{"formula": "Al_Ga-H complex near the a-HfO₂/a-InGaZnO₄ interface", "case": "6.4 Å from interface 1 on the amorphous InGaZnO₄ side", "xc": "HSE06", "remark": "one site in one model; not checked against measurements", "binding energy (positive if bound) relative to interstitial H 5.8 Å into the amorphous InGaZnO₄, Fermi level at the VBM of amorphous InGaZnO₄ [eV]": -0.31, "H dissociation energy to interstitial H 5.8 Å into a-InGaZnO₄, E_F at mid-gap of a-InGaZnO₄ [eV]": -0.31, "E_b(H) referenced to H interstitial 5.8 Å inside a-InGaZnO₄, bound > 0, E_F = E_C of a-InGaZnO₄ [eV]": -0.31}